Simulation summary

Crystal, Space group, System, Theory, Result
ordered PbZr0.5Ti0.5O3(010) surface, Amm2, slab thickness = 16.1 Å, PBE, average nearest-neighbor distance 2.031 angstrom; separation of the film's two opposite outermost atomic planes 15.59 angstrom; minimum distance between any two atoms 1.739 angstrom
In4GaAlN6(010) surface, Cm, slab thickness = 15.3 Å, PBE0@PBE, electron affinity 4.03 eV